Calculated properties

When HfSi in Fm-3m is calculated with sX-LDA, the calculated energy gap is 0.00 eV.
When ZnIn2Se3S in Cm is calculated with PBEsol, the mean separation ⟨d⟩ between selenium and its 3 closest neighbors is 2.554 Å and the mean separation ⟨d⟩ between sulfur and its 3 closest neighbors is 2.440 Å.
We ran optB88-vdW on Mg4Rh7As6 in Im-3m and found that its density of electronic states g(E) within roughly 0.4 eV on either side of the Fermi level is 0.360 states/eV per atom.
When Bi substituting for Ir in Sc2Ir2O7 in Fd-3m (1 in 8) is calculated with r2SCAN, the a-axis lattice constant is 9.965 Å, the mean dopant–neighbour distance over the 6 closest atoms is 2.300 Å and the change in cell volume per atom is 3.492 %.